First-principles data

Q: What does LDA give for PbSe3Sn2 in Immm?
A: The V/N is 26 Å^3/atom.